DFT results

Q: What does r2SCAN+rVV10 give for CO4Ti (Pbca, orthorhombic)?
A: The net spin moment is 0.0 μB/atom.